With DFT (r2SCAN), we obtain for a Ga atom (bonded to 4 O at 1.81 to 1.90 Å) (the lower in coupling of 2 such) in amorphous InGaZnO4 of low density (5.24 g/cm³) (defect-free, quenched sample 4) (remark: such values missed their lab check; a learned potential made the glass) a quadrupole coupling C_Q of ⁷¹Ga of 18.2 MHz and a field-gradient asymmetry η of 0.55.